DFT results

| Compound | Symmetry | System | Method | Remark | Result |
|---|---|---|---|---|---|
| substitutional Ti on the Mo site with an adjacent H adatom in freestanding single-layer 2H-MoTe2 | - | - | HSE06 | the same atoms are lower as another defect; such sites, shapes and spins missed their lab check | Bader charge of the Ti atom (charge 0) 1.42 e; distance from the H atom to its nearest neighbour, Ti (charge 0) 1.84 Å; Bader charge of the H atom (charge 0) -0.27 e; net spin moment (charge -1) 0.0 μB; distance from the Ti atom to its nearest neighbour, H (charge -1) 1.84 Å; Bader charge of the Ti atom (charge -1) 1.42 e |
| zinc-blende AlSb | - | interstitial titanium (Ti_i) | r2SCAN+rVV10 | - | Bader charge of the Ti atom (defect charge +2) 1.11 e; Bader charge of the Ti atom (defect charge +1) 0.93 e; Bader charge of the Ti atom (defect charge 0) 0.83 e |
| HfO4Zr | P-1, no. 2 | titanium substitutional on zirconium (TiZr), chemically ordered alloy | r2SCAN | this charge state isn't settled | Bader charge of the Ti atom (defect charge +2) 2.34 e |
| Si2ON2 | Cmc21 | Ti on Si's site | r2SCAN | - | Bader charge of the Ti atom (defect charge 0) 2.16 e; Bader charge of the Ti atom (defect charge -1) 1.88 e; Bader charge of the Ti atom (defect charge -2) 1.87 e; Bader charge of the Ti atom (defect charge -3) 1.75 e |
| B-O5Ta2 | - | titanium substitutional on tantalum (TiTa) | r2SCAN | - | Bader charge of the Ti atom (defect charge -1) 2.36 e; Bader charge of the Ti atom (defect charge -2) 2.17 e |
| α-AlF3 | R-3c, no. 167 | interstitial titanium (Ti_i) | r2SCAN | the guest may have taken a host atom's site; may be far off, from a poor partition | Bader charge of the Ti atom (defect charge +4) 2.57 e |
| rhombohedral LaAlO3 | R-3c | interstitial Ti | r2SCAN | the guest may have taken a host atom's site | Bader charge of the Ti atom (defect charge +4) 2.26 e |
| h-BN | P6_3/mmc, no. 194 | titanium substitutional on boron (TiB) | r2SCAN+rVV10 | - | Bader charge of the Ti atom (defect charge +1) 2.02 e; Bader charge of the Ti atom (defect charge 0) 1.79 e; Bader charge of the Ti atom (defect charge -1) 1.64 e |
| anatase TiO2(101) after fluorination to 10.3 F nm⁻² | - | top Ti atom (originally bonded to 4 O and 2 F) carrying 2 acac (the surface has 2 F fewer), 1.16 nm² slab cell | r2SCAN+rVV10 | crowded by its periodic images | Bader charge of the Ti atom 2.39 e; total Bader charge of the ligands -0.82 e; outward displacement of the Ti atom 0.70 Å; length of the Ti atom's shortest bond to the surface 1.98 Å; number of the Ti atom's remaining bonds to the surface 4 |
| C | Fd-3m, no. 227 | interstitial titanium (Ti_i) | r2SCAN | - | Bader charge of the Ti atom (defect charge +2) 1.50 e; Bader charge of the Ti atom (defect charge +1) 1.44 e; Bader charge of the Ti atom (defect charge 0) 1.41 e; Bader charge of the Ti atom (defect charge -1) 1.39 e; Bader charge of the Ti atom (defect charge -2) 1.36 e |
| monoclinic HfO2 | P2_1/c, no. 14 | interstitial titanium (Ti_i) | r2SCAN | this charge state isn't settled | Bader charge of the Ti atom (defect charge +2) 1.65 e; Bader charge of the Ti atom (defect charge 0) 1.18 e |
| Cu2O | Pn-3m | Ti on Cu's site | r2SCAN | - | Bader charge of the Ti atom (defect charge +2) 1.72 e |
| B1 MgO | - | titanium substitutional on magnesium (TiMg) | r2SCAN | - | Bader charge of the Ti atom (defect charge +2) 2.33 e; Bader charge of the Ti atom (defect charge +1) 1.97 e; Bader charge of the Ti atom (defect charge 0) 1.48 e |
| 3R-MoS2 | R3m, no. 160 | titanium substitutional on molybdenum (TiMo) | r2SCAN+rVV10 | - | Bader charge of the Ti atom (defect charge -1) 1.66 e; Bader charge of the Ti atom (defect charge -2) 1.64 e |
| 2H-MoSe2 | P6_3/mmc, no. 194 | titanium substitutional on molybdenum (TiMo) | r2SCAN+rVV10 | this charge state isn't settled | Bader charge of the Ti atom (defect charge 0) 1.57 e |
| CaF2 | Fm-3m, no. 225 | titanium substitutional on calcium (TiCa) | r2SCAN | - | Bader charge of the Ti atom (defect charge +2) 2.57 e; Bader charge of the Ti atom (defect charge +1) 2.22 e; Bader charge of the Ti atom (defect charge 0) 1.67 e; Bader charge of the Ti atom (defect charge -2) 0.58 e |
| cubic O3Y2 | Ia-3, no. 206 | interstitial titanium (Ti_i) | r2SCAN | may be far off, from a poor partition | Bader charge of the Ti atom (defect charge +4) 2.12 e; Bader charge of the Ti atom (defect charge +3) 1.90 e; Bader charge of the Ti atom (defect charge +2) 1.54 e; Bader charge of the Ti atom (defect charge +1) 1.10 e |
| Al7BN8 | Cm | Ti on B's site, an ordered alloy | r2SCAN | - | Bader charge of the Ti atom (defect charge +1) 2.07 e; Bader charge of the Ti atom (defect charge 0) 1.81 e; Bader charge of the Ti atom (defect charge -1) 1.45 e |
| wurtzite BeO | P6_3mc, no. 186 | titanium substitutional on beryllium (TiBe) | r2SCAN | this charge state isn't settled; may be far off, from a poor partition | Bader charge of the Ti atom (defect charge -2) 0.59 e |
| ferroelectric LiNbO3 | R3c, no. 161 | titanium substitutional on lithium (TiLi) | r2SCAN | - | Bader charge of the Ti atom (defect charge +3) 2.35 e; Bader charge of the Ti atom (defect charge +2) 2.16 e; Bader charge of the Ti atom (defect charge +1) 2.10 e |
| LiNbO3-type LiO3Ta | - | interstitial titanium (Ti_i) | r2SCAN | the guest may have taken a host atom's site | Bader charge of the Ti atom (defect charge +4) 2.35 e; Bader charge of the Ti atom (defect charge +3) 2.08 e; Bader charge of the Ti atom (defect charge +1) 1.76 e; Bader charge of the Ti atom (defect charge 0) 1.68 e |
| rutile O2Sn | P4_2/mnm, no. 136 | interstitial titanium (Ti_i) | r2SCAN | - | Bader charge of the Ti atom (defect charge +4) 2.30 e; Bader charge of the Ti atom (defect charge +3) 2.01 e |
| 2H-Se2W | - | titanium substitutional on tungsten (TiW) | r2SCAN+rVV10 | - | Bader charge of the Ti atom (defect charge -1) 1.54 e; Bader charge of the Ti atom (defect charge -2) 1.53 e |